First-principles data

Formula	Space group	System	Functional	Remark	Result
ScB<sub>3</sub>O<sub>6</sub>	Ibam	-	r²SCAN	-	shear modulus 74 GPa; Young's modulus 193 GPa
Cd11Zn4IrTe16	I-42m	-	r2SCAN+rVV10	-	magnetic moment 0.00 μB per atom
Hf<sub>3</sub>As<sub>4</sub>	I-43d	-	r2SCAN+rVV10	-	bulk modulus 129 GPa
Hf<sub>3</sub>N	R-3c	-	r²SCAN	-	density 13.16 g/cm³; energy above competing phases 23 meV/atom; cohesive energy 7.00 eV/atom; states at Fermi level 0.66 per eV per atom
Zr<sub>2</sub>InC MAX phase	-	-	r²SCAN	-	formation energy -0.83 eV per atom
BiIn31N32	Pm-3m	-	r2SCANh	-	volume 12.6 Å³ per atom
cation-ordered wurtzite Zn<sub>3</sub>WN<sub>4</sub>	-	-	HSE	with a line 97% as strong at 736 cm⁻¹	strongest infrared line in HSE06 700 cm⁻¹
Sc2Co5B4	Pbam	-	r²SCAN	-	largest atomic moment 1.20 μB; magnetisation 0.43 T; size of the spin polarisation at Fermi level 22 %; lead of parallel spins over the best other order 32 meV per magnetic atom
Cu<sub>2</sub>As	P4/nmm	(100)-oriented surface	r²SCAN	-	work function 4.80 eV
TiSnO<sub>4</sub>	I4<sub>1</sub>md	-	r²SCAN	-	volume 11.3 Å³ per atom
HfNbB<sub>4</sub>	Immm	(101)-oriented surface	r2SCAN+rVV10	-	work function 4.03 eV
CeThCN	P4/mmm	-	r²SCAN	-	shear modulus 78 GPa; Young's modulus 194 GPa
tetragonal DyCo2Ge2	I4/mmm	-	r²SCAN	-	density 9.01 g/cm³; energy above competing phases -66 meV/atom; states at Fermi level 0.49 per eV per atom
Lu4Zr3O12	P-1	-	r²SCAN	-	volume 12.8 Å³ per atom
GdH2Cl	R-3m	-	r2SCAN+rVV10	-	formation energy -1.41 eV per atom
NaSnO(AsO4)	C2/c	-	r2SCAN+rVV10	-	formation energy -1.80 eV per atom